First-principles data

A neutral O interstitial in Sr2CrNbO6 (space group C2/m) (30-atom cell, from the pure elements) was studied in DFT-PBEsol (remark: not the ground state), where its formation enthalpy equals 1.51 eV.

The neutral Ca self-interstitial (Ca(i)) in calcium silver phosphide (CaAg4P2) (space group Cmmm) (35-atom host supercell, chemical potentials taken from the elemental phases) was studied in DFT (LDA) (remark: doubtful: it includes the strain energy of another functional's geometry), where its formation enthalpy equals 1.78 eV.

A neutral Ca vacancy in CaVB4 (space group P6/mmm) (24-atom cell, from the pure elements) was studied in revTPSS (remark: doubtful: it includes the strain energy of another functional's geometry), where its formation enthalpy equals 1.45 eV.

A neutral B antisite on the Ru site (B(Ru)) in lanthanum ruthenium cobalt boride (LaRuCoB2) (space group I-4m2) (25-atom host supercell, chemical potentials taken from the elemental phases) was studied in DFT-r2SCAN, where its formation enthalpy equals 2.69 eV.

Within DFT-HSE06, a neutral Ga antisite on the Sc site (Ga(Sc)) in scandium indium gallium nitride (Sc2In2GaN5) (space group R-3m) (30-atom host supercell, chemical potentials taken from the elemental phases) is found to have a formation enthalpy of 4.28 eV.

Within MS-PBEl, a neutral Co-site vacancy (V(Co)) (site 2 of 4) in TaNb3Co8 intermetallic (space group P3m1) (36-atom host supercell, chemical potentials taken from the elemental phases) (remark: doubtful: it includes the strain energy of another functional's geometry) is found to have a formation enthalpy of 1.81 eV.

Within DFT (LDA), a neutral In-on-P antisite (site 1 of 2) in In2Ga2P3As (space group Amm2) (32-atom cell, from the pure elements) (remark: doubtful: it includes the strain energy of another functional's geometry) is found to have a formation enthalpy of 2.07 eV.

Within PET-OMat-S (machine-learned potential), a neutral As antisite on the Se site (As(Se)) in Sn4AsSeS2 (space group P2/m) (32-atom host supercell, chemical potentials taken from the elemental phases) is found to have a formation enthalpy of 0.86 eV.

Within DFT-HSE06, a neutral H interstitial in Ba2Pt6SnGe (space group C2/m) (30-atom cell, from the pure elements) (remark: doubtful: it includes the strain energy of another functional's geometry) is found to have a formation enthalpy of 0.10 eV.

A neutral La-site vacancy (V(La)) (next to 4 Br and 2 Cl) in La4Br5Cl (space group C2/m) (30-atom host supercell, chemical potentials taken from the elemental phases) was studied in DFT (LDA) (remark: doubtful: it includes the strain energy of another functional's geometry), where its formation enthalpy equals 0.48 eV.

A neutral Cu antisite on the Mg site (Cu(Mg)) in MgPtCu4 intermetallic (space group F-43m) (24-atom host supercell, chemical potentials taken from the elemental phases) was studied in BEEF-vdW, where its formation enthalpy equals 1.40 eV.

A neutral In antisite on the Sc site (In(Sc)) (site 1 of 4) in scandium indium nitride (Sc7InN8) (space group Pmmm) (32-atom host supercell, chemical potentials taken from the elemental phases) was studied in r2SCAN+D3(BJ)-ATM, where its formation enthalpy equals 4.81 eV.

Within DFT-r2SCAN, a neutral N vacancy in ZnTa2N4 (space group Fd-3m) (28-atom cell, from the pure elements) is found to have a formation enthalpy of 3.05 eV.

A neutral Ge-site vacancy (V(Ge)) in yttrium iridium germanide (YIrGe) (space group Pnma) (24-atom host supercell, chemical potentials taken from the elemental phases) was studied in DFT-HSE06 (remark: doubtful: it includes the strain energy of another functional's geometry), where its formation enthalpy equals 3.19 eV.

Within MACE-MPA-0 (machine-learned potential), a neutral Y antisite on the In site (Y(In)) in yttrium indium tin carbide (Y4InSnC2) (space group P-6m2) (32-atom host supercell, chemical potentials taken from the elemental phases) is found to have a formation enthalpy of 1.01 eV.

A neutral Bi-site vacancy (V(Bi)) in CaBi intermetallic (space group P4/mmm) (Bi-rich limit, 32-atom supercell) was studied in r2SCAN+D3(BJ)-ATM+SOC (remark: doubtful: it includes the strain energy of another functional's geometry), where its formation enthalpy equals 1.05 eV.

Within AM05, a neutral Pt antisite on the Cu site (Pt(Cu)) in Pt2CuAl intermetallic (space group I4/mmm) (32-atom host supercell, chemical potentials taken from the elemental phases) (remark: doubtful: it includes the strain energy of another functional's geometry) is found to have a formation enthalpy of 0.58 eV.

Within r2SCAN+D3(BJ), a neutral Mg antisite on the Al site (Mg(Al)) (8-fold site) in SrMgInAl2 intermetallic (space group Imm2) (25-atom host supercell, chemical potentials taken from the elemental phases) is found to have a formation enthalpy of 0.17 eV.

Within MACE-MPA-0 (machine-learned potential), a neutral Se-site vacancy (V(Se)) (next to 3 Cd and 1 Zn) in cadmium zinc selenide (CdZnSe2) (space group Pmn21) (32-atom host supercell, chemical potentials taken from the elemental phases) is found to have a formation enthalpy of 2.41 eV.

A neutral Sn-site vacancy (V(Sn)) (10-fold site) in Y3NiSn5 intermetallic (space group P31m) (27-atom host supercell, chemical potentials taken from the elemental phases) was studied in DFT (LDA) (remark: doubtful: it includes the strain energy of another functional's geometry), where its formation enthalpy equals 1.22 eV.

A neutral Te-site vacancy (V(Te)) (site 1 of 3) in Cd4STe3 (space group R3m) (32-atom host supercell, chemical potentials taken from the elemental phases) was studied in MACE-MPA-0+D3(BJ) (machine-learned potential), where its formation enthalpy equals 2.32 eV.

A neutral Se-site vacancy (V(Se)) in Pb4S3Se (space group P2/m) (32-atom host supercell, chemical potentials taken from the elemental phases) was studied in DFT (LDA) (remark: doubtful: it includes the strain energy of another functional's geometry), where its formation enthalpy equals 2.38 eV.

Within r2SCAN+SOC, a neutral W antisite on the Ge site (W(Ge)) in tungsten ruthenium germanide (WRuGe2) (space group Fm-3m) (32-atom host supercell, chemical potentials taken from the elemental phases) is found to have a formation enthalpy of -0.43 eV.

Within DFT (LDA), a neutral Ge-site vacancy (V(Ge)) in platinum germanide (Pt7Ge) (space group Fm-3m) (Pt-rich limit, 32-atom supercell) (remark: doubtful: it includes the strain energy of another functional's geometry) is found to have a formation enthalpy of 0.85 eV.

A neutral Se-site vacancy (V(Se)) (next to 1 Ag and 3 Cd) in silver cadmium gallium selenide (AgCd2GaSe4) (space group Cm) (32-atom host supercell, chemical potentials taken from the elemental phases) was studied in r2SCAN+D3(BJ), where its formation enthalpy equals 1.96 eV.

A neutral La-site vacancy (V(La)) (next to 2 Au and 5 Pt) in La4Pt3Au intermetallic (space group Pmm2) (32-atom host supercell, chemical potentials taken from the elemental phases) was studied in OFR2 (remark: doubtful: it includes the strain energy of another functional's geometry), where its formation enthalpy equals 3.34 eV.

A neutral Pt-site vacancy (V(Pt)) (next to 5 Al and 3 Ni) in Pt2NiAl3 intermetallic (space group R3m) (24-atom host supercell, chemical potentials taken from the elemental phases) was studied in DFT-HSE06 (remark: doubtful: it includes the strain energy of another functional's geometry), where its formation enthalpy equals 2.73 eV.

A neutral In-site vacancy (V(In)) (site 2 of 2) in indium gallium aluminum antimonide (In2GaAl3Sb6) (space group P3m1) (36-atom host supercell, chemical potentials taken from the elemental phases) was studied in PET-OMat-S (machine-learned potential), where its formation enthalpy equals 1.96 eV.

Within DFT-HSE06, a neutral O-site vacancy (v(O)) (4-fold site) in VKS2O8 (space group R-3) (36-atom host supercell, chemical potentials taken from the elemental phases) (remark: doubtful: it includes the strain energy of another functional's geometry) is found to have a formation enthalpy of 2.75 eV.

A neutral vanadium-site vacancy (v(V)) (site 1 of 2) in calcium hafnium vanadium oxide (CaHfV2O8) (space group I-4m2) (36-atom host supercell, chemical potentials taken from the elemental phases) was studied in DFT-HSE06 (remark: doubtful: it includes the strain energy of another functional's geometry), where its formation enthalpy equals 13.44 eV.

A neutral B interstitial defect (B(i)) in strontium silver selenide (SrAg3Se3) (space group R-3) (28-atom host supercell, chemical potentials taken from the elemental phases) was studied in DFT-r2SCAN, where its formation enthalpy equals -0.43 eV.

A neutral Bi interstitial in Mg2RhBiO6 (space group R3) (40-atom cell, from the pure elements) was studied in DFT-PBEsol, where its formation enthalpy equals 1.37 eV.